We ran RPBE on Pt/Ru(0001) (ε = −2%, T = 330 °C, p = 10000 Pa) (remark: counted from water less hydrogen) and found that its energy of adsorbed O is 2.40 eV.
When the (111) surface of copper strained by −1% and held at 150 °C under a pressure of 100 Pa is calculated with our DFT code (PBE) (remark: counted from water less hydrogen), the energy of adsorbed O is 1.02 eV.
When the Ru(0001) surface at a temperature of 300 °C and a pressure of 100 Pa is calculated with VASP (RPBE) (remark: counted from water less hydrogen), the energy of adsorbed O is -0.21 eV.
When platinum on the (111) face of iridium (temperature 40 °C, pressure 10000 Pa) is calculated with VASP (RPBE) (remark: counted from water less hydrogen), the energy of adsorbed O is 1.87 eV.
When Os(0001) at +2% strain, 25 °C, 1000 Pa is calculated with our DFT code (PBE) (remark: counted from water less hydrogen), the energy of adsorbed O is -0.21 eV.
We ran RPBE on Pt/Rh(111) at +0.5% strain, 180 °C, 10000 Pa (remark: counted from water less hydrogen) and found that its energy of adsorbed O is 1.98 eV.
We ran VASP (RPBE) on Ir3Re on Os(0001) at a strain of +2%, a temperature of 25 °C and a pressure of 10000 Pa (remark: counted from water less hydrogen) and found that its energy of adsorbed O is 0.31 eV.
When Pt3Au on Ir(111) at 400 °C and 10000 Pa is calculated with RPBE (remark: counted from water less hydrogen), the energy of adsorbed O is 1.93 eV.